{"compound": "ReO3-type ScF3", "method": "HSE06", "theoretical band gap [eV]": 8.8}
{"compound": "orthorhombic As1 F5 H6 N2", "space_group": "#34", "method": "HSE06", "theoretical band gap [eV]": 7.0}
{"compound": "chalcopyrite BeSnAs2", "method": "HSE06", "theoretical band gap [eV]": 1.3}
{"compound": "beta-BaVSi2O7", "method": "r2SCAN+U", "theoretical band gap [eV]": 2.5}